low-density amorphous InGaZnO4 (5.24 g/cm³), In atom (with a share of the trapped electrons; neighbours O at 2.03, 2.19 and 2.20 Å; nearest metal In at 2.77 Å; 1.98 Å from the defect) at an O vacancy (charge 0; the missing O was bonded to 3 In and 1 Zn; nearest metals In at 1.5 Å, In at 2.0 Å, Zn at 2.8 Å, In at 2.8 Å and In at 3.3 Å) by LAK ΔSCF on r²SCAN geometries (remark: not checked against measurements; a learned potential made the glass) -> In 3d core-level shift (CLS) from the mean In binding energy in the pristine film -0.31 eV